Simulation summary

## CsVBr3 (P63/mmc), neutral Br vacancy, 30-atom cell
r2SCAN results
remark: not the ground state
net spin magnetisation per cell: 19 μB
maximum local spin moment: 2.735 μB

## CoVSi (F-43m), neutral antisite vanadium on the silicon sublattice, periodic cell with 24 atoms
PBE results
remark: doubtful: the moment doesn't fit the electron count, so bands are partly filled on this k-mesh
net spin magnetisation per cell: 0.719 μB
maximum local spin moment: 0.293 μB

## HfGeO4 (hafnium germanate) (I41/a), substitutional niobium impurity at the hafnium site, substituted fraction x = 1/4
r2SCAN results
net spin magnetisation per cell: 1 μB
maximum local spin moment: 0.552 μB

## GaCu2ScO4 (P-3m1), substitutional cadmium impurity at the gallium site, substituted fraction x = 1/4
RPBE results
net spin magnetisation per cell: 0.993 μB
maximum local spin moment: 0.095 μB

## RbCs3Br2I2 (R-3m), neutral iodine monovacancy, periodic cell with 32 atoms
PBEsol results
net spin magnetisation per cell: 0.926 μB
maximum local spin moment: 0.017 μB

## MgO (magnesium oxide), substitutional fluorine impurity at the oxygen site, 6.25% F doping
PBEsol results
remark: doubtful
net spin magnetisation per cell: 0.335 μB
maximum local spin moment: 0.008 μB

## C11b Al2Fe, neutral carbon at an interstitial site, periodic cell with 27 atoms
PBEsol results
remark: doubtful: the moment doesn't fit the electron count, so bands are partly filled on this k-mesh
net spin magnetisation per cell: 1.494 μB
maximum local spin moment: 0.582 μB

## Rh2O3(III)-type indium oxide, neutral indium monovacancy (site 1 of 2), periodic cell with 40 atoms
r²SCAN+rVV10 results
net spin magnetisation per cell: 3 μB
maximum local spin moment: 0.777 μB

## Al3Ga2InN6 (P3m1), substitutional cadmium impurity at the gallium site (site 2 of 2), substituted fraction x = 1/6
SCAN results
remark: doubtful
net spin magnetisation per cell: 0.250 μB
maximum local spin moment: 0.070 μB

## Ge2SiN4 (Pm), neutral germanium monovacancy (site 1 of 4), periodic cell with 42 atoms
PBEsol results
net spin magnetisation per cell: 3.995 μB
maximum local spin moment: 0.647 μB

## ZnTe (zinc telluride), neutral hydrogen at an interstitial site, periodic cell with 32 atoms
PBEsol results
remark: doubtful
net spin magnetisation per cell: 0.253 μB
maximum local spin moment: 0.070 μB

## MnCa3O4 (C2/m), substitutional scandium impurity at the calcium site (site 1 of 2), 16.7% Sc doping, in-plane biaxial strain of +0.5%, (010) orientation (pseudocubic {110})
PBE results
net spin magnetisation per cell: 9 μB
maximum local spin moment: 4.246 μB

## Mg2SiO4 (magnesium orthosilicate) (P-3m1), substitutional fluorine impurity at the oxygen site (site 1 of 2), substituted fraction x = 1/24
r2SCAN results
net spin magnetisation per cell: 1 μB
maximum local spin moment: 0.122 μB

## 6H-zinc sulfide, neutral zinc monovacancy (site 3 of 3), periodic cell with 36 atoms
PBE+D3(BJ) results
net spin magnetisation per cell: 0.029 μB
maximum local spin moment: 0.005 μB

## B20 cobalt monogermanide (P213), neutral antisite germanium on the cobalt sublattice, periodic cell with 32 atoms
PBEsol results
remark: doubtful: the moment doesn't fit the electron count, so bands are partly filled on this k-mesh
net spin magnetisation per cell: 1.184 μB
maximum local spin moment: 0.093 μB

## CsCl-type GaNi, substitutional manganese impurity at the nickel site, substituted fraction x = 1/16
PBE results
remark: doubtful
net spin magnetisation per cell: 1.331 μB

## ZnNaAs (P4/nmm), substitutional lead impurity at the zinc site, substituted fraction x = 1/8
PBEsol results
remark: doubtful
net spin magnetisation per cell: 0.102 μB
maximum local spin moment: 0.013 μB

## ZnCr2O2Se2 (Cm), neutral Se vacancy (site 1 of 3), 28-atom cell
PBEsol results
net spin magnetisation per cell: 26 μB

## InGa2N3 (P63mc), C substituting for N (next to 4 Ga), 5.56% C
HSE06 results
remark: doubtful
net spin magnetisation per cell: 0.000 μB
maximum local spin moment: 0.000 μB

## AlGa3In2Sb6 (P3m1), neutral indium monovacancy (site 1 of 2), periodic cell with 36 atoms
PBEsol+D3 results
remark: doubtful: the moment doesn't fit the electron count, so bands are partly filled on this k-mesh
net spin magnetisation per cell: 0.526 μB
maximum local spin moment: 0.047 μB

## MoS2 (molybdenum disulfide), neutral antisite molybdenum on the sulfur sublattice in a sheet, periodic cell with 36 atoms
AM05 results
net spin magnetisation per cell: 2 μB
maximum local spin moment: 1.783 μB

## alpha-germanium nitride, neutral nitrogen monovacancy (site 4 of 4), periodic cell with 28 atoms
PBE results
remark: doubtful: the moment doesn't fit the electron count, so bands are partly filled on this k-mesh
net spin magnetisation per cell: 0.551 μB
maximum local spin moment: 0.065 μB

## ordered Ge0.5Sn0.5O2 (Cmmm), substitutional vanadium impurity at the germanium site, substituted fraction x = 1/4
r²SCAN+D3(BJ)-ATM results
net spin magnetisation per cell: 1 μB
maximum local spin moment: 0.799 μB

## K3NaCr2O8 (P-3m1), neutral Cr vacancy, 28-atom cell
PBE+U results
net spin magnetisation per cell: 6 μB
maximum local spin moment: 1.354 μB